Computed values

DFT (r2SCAN) predicts that the (11-22) surface of Ag5Au3Sn4O12 (P-62m) has a surface formation energy of 0.90 J/m².